{"formula": "Si(100)-(2×1), with one OH and one H on each dimer, and every OH on the same side of the row", "case": "Si atom (in Cl2HSi; bonded to H and 2 Cl, and to O of the surface) of reacted SiHCl3 (split into Cl2H2OSi (with OH from the slab, with no bond to the surface) and Cl (on Si)), coverage 0.85 per nm²", "xc": "r²SCAN ΔSCF on r²SCAN+rVV10 geometries", "remark": "its lab check passed, but had no case like this; other products may be lower", "Si 2p3/2 XPS binding energy referred to the vacuum level of the surface before adsorption and calibrated to a single measured peak [eV]": 107.38, "Si 2p3/2 binding energy shift relative to the substrate peak [eV]": 3.81, "Si 2p3/2 XPS shift due to initial-state effects, measured from the substrate's own peak [eV]": 1.55, "final-state (screening) contribution to the Si 2p3/2 binding energy shift from the substrate line [eV]": 2.26}